First-principles data

Formula	System	Method	Remark	Result
reaction Ru(hfac)2(CO)2* → Ru(hfac)2(CO)* + CO* on Ru(0001) precovered with 3.8 NH per nm²	1.59 nm² cell, hfac: hexafluoroacetylacetonate	optB88-vdW//rev-vdW-DF2	the same calculation in rev-vdW-DF2 missed its lab check on clean surfaces' barriers	activation barrier from the adsorbed reactant 0.01 eV; energy of the transition state less that on the clean surface, both relative to the gas 0.20 eV
the reaction CH3C(CH3)NCCH2* → CH3CCH3* + CH2CN* on Ni/Si-terminated NiSi(010) (axes b < a < c)	-	r2SCAN+rVV10//rev-vdW-DF2	the same calculation in rev-vdW-DF2 missed its lab check	activation barrier from the adsorbed reactant 1.30 eV
dissociation of adsorbed (CH3)3CNH2 into adsorbed CH3C(CH2)(CH3)NH2 and H on PF3-precovered Ir(111) (2.9 PF3 per nm²)	supercell area of 1.03 nm²	r2SCAN+rVV10//rev-vdW-DF2	the same calculation in rev-vdW-DF2 missed its lab check on clean surfaces' barriers	activation barrier from the adsorbed reactant 0.79 eV; energy of the transition state less that on the clean surface, both relative to the gas 0.16 eV
the reaction Mo(N(CH3)2)4* → Mo(N(CH3)2)3* + N(CH3)2* on Mo(321) precovered with 7.2 C per nm²	1.67 nm² cell	optB88-vdW//rev-vdW-DF2	the same calculation in rev-vdW-DF2 missed its lab check on clean surfaces' barriers; the surface itself rearranges; an adsorbed state may be short-lived	activation barrier from the adsorbed reactant 0.13 eV
dissociation of adsorbed Rh(CH2CHCH2)3 into adsorbed Rh(CH2CHCH2)2(CH2CHCH) and H on CO-precovered Rh(211) (7.3 CO per nm²)	supercell area of 1.78 nm²	r2SCAN+rVV10//rev-vdW-DF2	the same calculation in rev-vdW-DF2 missed its lab check on clean surfaces' barriers; an adsorbed state may be short-lived; the barrier may be too high, as the path starts above the reactants' lowest state; the slab's lower magnetic state isn't used	activation barrier from the adsorbed reactant 0.82 eV
reaction Si2H6* → 2 SiH3* on Si-terminated tetragonal MoSi2(112) precovered with 2.4 (CH3)3CN per nm²	supercell area of 1.65 nm²	optB88-vdW//rev-vdW-DF2	the same calculation in rev-vdW-DF2 missed its lab check on clean surfaces' barriers	activation barrier from the adsorbed reactant 1.39 eV; reverse activation barrier from the separately adsorbed products 2.04 eV; energy of the transition state relative to the gas-phase reactant 0.93 eV
elementary step MoF* → Mo* + F* on the Si-terminated Mo3Si(110) surface bearing 5.9 pre-adsorbed F per nm²	supercell area of 1.35 nm²	RPBE//rev-vdW-DF2	the layer rearranges into a higher form than its reference, and a lower one may exist; the barrier may be too high, as the path starts above the reactants' lowest state	activation barrier from the adsorbed reactant 1.31 eV
Ti(CH3)Cl3* dissociation to TiCl3* and CH3* on the Al-terminated Al3Ti(110) surface at a precoverage of 17.1 H nm⁻²	supercell area of 1.4 nm²	RPBE//rev-vdW-DF2	the saddle has no imaginary mode on a rigid slab; the layer rearranges into a higher form than its reference, and a lower one may exist; the search may have missed a lower arrangement of the layer	activation barrier from the adsorbed reactant 0.51 eV